Calculated properties

Crystal, Case, Theory, Remark, "log10 of the equilibrium fractional coverage by the intact molecule at 250 °C, ignoring reactions"
amorphous HfO2 with 6.7 OH per 100 Å² of surface, "Hf(NO3)4 adsorbed on a full inhibitor layer of bis(dimethylamino)dimethylsilane (bound by SiMe2(NMe2)2 + H* → SiC4H12N* + C2H7N; 1.7 per nm²), supercell area 1.19 nm², p_gas = 10 Pa", transition-state theory on r2SCAN+rVV10, not checked against measurements; one patch of a glass that a learned potential made; with estimated vibrations, -8.6
clean TiN (100) facet, "RuO4 adsorbed on a full inhibitor layer of diethyl sulfide (bound by Et2S → C2H5S* + C2H5*; 2.2 per nm²), supercell area 1.78 nm², p_gas = 10 Pa", transition-state theory on rev-vdW-DF2//r2SCAN+rVV10, not checked against measurements; its electronic state is in doubt; with estimated vibrations, 0.0
amorphous SiO2 (4.1 OH per nm²) after chemisorption of CoCp2 as O-Co(C5H5)* at O-H* sites with release of CpH, "H2 adsorbed, supercell area 1.45 nm², p_gas = 10 Pa", transition-state theory on r2SCAN+rVV10, not checked against measurements; one patch of a glass that a learned potential made; the precursor's own reaction is doubtful; the slab has a lower form, -6.7